compound; symmetry; functional; remark; result
P4/mmm CoPt(001) on F-43m AlSb(100); -; r²SCAN+rVV10; this method failed a lab check: work of separation; work of separation 3.22 J/m²
NiTi₂Zr; #63; r2SCAN; -; formation energy -0.22 eV/atom